Q: What does PBEsol give for SrLa2AlO (strontium lanthanum aluminum oxide) (P4/mmm)?
A: The V/N is 25 Å3/atom.

Task: estimate the r2SCAN+rVV10 result for S4 Se6 Sn4 Ti1 (P3m1) ((0001)-plane biaxial strain: +2.25%).
Answer: V/N 25 Å3/atom

Task: estimate the HSE06 result for the Ta-Pd compound TaPd2 (Immm) (-0.75% [001] uniaxial strain) (remark: without LO-TO splitting).
Answer: ω_max(Γ) 213 cm-1

Task: estimate the MS1 result for ordered W0.4Mo0.6 (R-3m).
Answer: V/N 16 Å3/atom